1. AgAlCu (P-6m2, #187): DFT-HSE06 (remark: without LO-TO splitting) maximum zone-center phonon frequency (no LO-TO splitting) 278 cm-1
2. GaLaLi2O4 (I-42m, #121): HSEsol (remark: without LO-TO splitting) maximum zone-center phonon frequency (no LO-TO splitting) 646 cm-1
3. Bi2GeO5 (Cmc21), +1.5% biaxial strain in the (100) plane, other dimensions held: DFT-r2SCAN (remark: without LO-TO splitting) maximum zone-center phonon frequency (no LO-TO splitting) 859 cm-1
4. AgAl3As2Se2 (P-4m2, #115): DFT-r2SCAN (remark: without LO-TO splitting) maximum zone-center phonon frequency (no LO-TO splitting) 404 cm-1
5. Cl6Ge2Sr (C2/m, #12): r²SCAN+rVV10 (remark: without LO-TO splitting) maximum zone-center phonon frequency (no LO-TO splitting) 263 cm-1
6. CuGaNi2 (P4/mmm, #123): DFT-r2SCAN (remark: without LO-TO splitting) maximum zone-center phonon frequency (no LO-TO splitting) 277 cm-1
7. Cd2O8Sn3 (C2/m, #12): DFT-PBEsol (remark: without LO-TO splitting) maximum zone-center phonon frequency (no LO-TO splitting) 636 cm-1
8. LaScGa2 (P4/mmm), -1% uniaxial strain along [001]: DFT-HSE06 (remark: without LO-TO splitting) maximum zone-center phonon frequency (no LO-TO splitting) 206 cm-1
9. AgKMgSSe (P-1, #2): DFT-r2SCAN (remark: without LO-TO splitting) maximum zone-center phonon frequency (no LO-TO splitting) 376 cm-1
10. C2Hf3N2Nb (Pmm2, #25): MACE-MPA-0 (machine-learned potential) (remark: without LO-TO splitting) maximum zone-center phonon frequency (no LO-TO splitting) 580 cm-1
11. In2RhY (Cmcm, #63), +0.8% (100) biaxial strain: CHGNet 0.3.0 (machine-learned potential) (remark: without LO-TO splitting) maximum zone-center phonon frequency (no LO-TO splitting) 125 cm-1
12. Cu5Pd3 (Cmmm, #65), under uniaxial strain of +0.8% in the [001] direction: SevenNet-0 (machine-learned potential) (remark: without LO-TO splitting) maximum zone-center phonon frequency (no LO-TO splitting) 218 cm-1